Computed values

Task: estimate the HSE06 on r²SCAN+rVV10 geometries result for a free-standing (001) film of 6 cation layers cut from polar orthorhombic (Pca21) ZrO2 (polar axis c, 1×2 cell, with 1 × (OH⁻ added on the positive face and H⁺ added on the negative face) per 53 Å² cell) (remark: this method missed its lab check; sensitive to the arrangement of H; the k-mesh can miss a band edge).
Answer: ionisation energy (from the bulk band edge, polarization's positive face) 9.05 eV and ionisation energy (from the bulk band edge, polarization's negative face) 7.75 eV